Sc2VAsO8 in Amm2; PBEsol; CBM effective mass 1.84 m0
BaSrNi2Rh4In8 in P2/m; HSE06; formation enthalpy -0.45 eV/atom
high quartz (silicon dioxide); r²SCAN; mass per unit volume 2.437 g cm⁻³; average distance from each atom to its closest neighbor 1.608 Å; lattice constant a 5.059 Å; c-axis lattice parameter 5.541 Å; minimum distance from Si to any other atom 1.608 Å [measured: density = 2.53 g/cm³ (β-quartz), a = 5.02, c = 5.48 Å (high-quartz, high-temperature form)]
ZrTi5Fe4Cu2 in I4/mmm, #139; PBEsol; electronic density of states near the Fermi level (within about 0.4 eV) 0.852 states/eV per atom
CoAgAu5 in R3m, #160; SevenNet-0 (machine-learned potential); compression modulus 113 GPa
In9GaPb2 in P4/mmm, #123, (010) in-plane biaxial strain of +1.5%; PBEsol (remark: doubtful); ΔE vs. the undeformed cell 2.979 meV per atom
HfZrTa2NbC5 in Imm2, +3% biaxial strain in the (001) plane, other dimensions held; r²SCAN; average distance from each atom to its closest neighbor 2.288 Å; minimum distance from Ta to its nearest neighbors 2.266 Å; first-shell Ta bond distance (max.) 2.340 Å
InPd4BiSb2 in P1; r²SCAN; volume 20.9 Å^3/atom
Mg3HgAg2 in P4/mmm, #123; PBEsol; lowest optical phonon frequency at Γ (imaginary shown as negative) 57.67 cm^-1; R(589 nm) 86.95 %; refractive index at a wavelength of 589 nm 0.956; refractive index at a wavelength of 193 nm 0.530; imaginary refractive index (193 nm) 1.333
Ba2Se3 in P-1, #2; LDA; volume 31.6 Å^3/atom
Pd2CuGe in Fm-3m, #225; SevenNet-l3i5 (machine-learned potential); lowest optical phonon frequency at Γ (imaginary shown as negative) 103.0 cm^-1
LiO3 (lithium ozonide) in Imm2, #44, [010]–[100] shear strain: +2.4%; MS0; electronic density of states near the Fermi level (within about 0.2 eV) 0.200 states/eV per atom; Fermi velocity averaged over the Fermi surface 3.369 10⁵ m/s; ΔE vs. the undeformed cell 0.511 meV per atom; shearing stress 0.685 GPa
FeTi2S4 in F-43m, #216, (111) in-plane biaxial strain of -1.5%; PBEsol; lattice constant a 9.824 Å; mass per unit volume 3.922 g cm⁻³; average distance from each atom to its closest neighbor 2.247 Å; minimum distance from S to its nearest neighbors 2.174 Å; first-shell S bond distance (max.) 2.432 Å; perpendicular strain ε⊥ along the (111) normal 1.518 % [measured: unstrained FeTi2S4 (heideite, C2/m): density = 3.95 g/cm³]
MoRh2 in I4/mmm, #139; HSE06; theoretical Eg 0.00 eV [measured: MoRh2 (ε, hexagonal, P63/mmc): band gap = 0 eV (a metal, no gap)]
Sc2InS in R-3m, #166; MS2; electronic density of states near the Fermi level (within about 0.2 eV) 0.485 states/eV per atom; Fermi velocity averaged over the Fermi surface 4.092 10⁵ m/s
La4Y2Si3Se3 in C2/m; r²SCAN; theoretical Eg 0.00 eV
BaSrGa2F10 in C2; PBEsol; CBM effective mass 0.60 m0
Ba2HfBiO6 in P-1, -2.4% biaxial strain in the (010) plane; r²SCAN (remark: doubtful); ΔE vs. the undeformed cell 13.84 meV per atom
Sr3SnH2 in Cmcm, #63; r²SCAN+rVV10; orientationally averaged effective hole mass (harmonic average) 0.559 m0
Cd2HfTiO6 in R3, #146, +3% uniaxial deformation along [0001], cell otherwise fixed; HSE06; CBM effective mass 0.67 m0
HfSiC2 in P63mc, #186; PET-OMAD-S (machine-learned potential); formation enthalpy -0.03 eV/atom
NpSi3 in P4/mmm, #123, +2.4% biaxial (001) strain at constant perpendicular cell length; PBEsol+D3(BJ); net spin moment 0.00 μB/atom
Pd6Au5Cd in P2/m, #10; r²SCAN (remark: doubtful: the average over energy may be far from the value at the Fermi level itself, and can even change the other way); electronic density of states near the Fermi level (within about 0.4 eV) 0.659 states/eV per atom
Ge4SiC5 in Cm, #8, uniaxial [010] strain of +1%; revTPSS (remark: doubtful); electronic density of states near the Fermi level (within about 0.2 eV) 0.105 states/eV per atom